When Sr3Mg2Al7 [R-3m] is calculated with r2SCAN, the elastic tensor component C11 is 99.4 GPa, the elastic tensor component C12 is 20.6 GPa, the elastic tensor component C13 is 28.0 GPa, the elastic tensor component C33 is 109 GPa, the elastic tensor component C44 is 40.1 GPa and the elastic tensor component C14 is -1.2 GPa.

We ran r2SCAN on rhombohedral PtRh2Y [R-3m, #166] and found that its absorption cross section per unit volume of a small sphere in water from 400 to 700 nm is 13 μm²/μm³ and its absorption cross section per unit volume of a small sphere in water from 700 to 1350 nm is 3.5 μm²/μm³.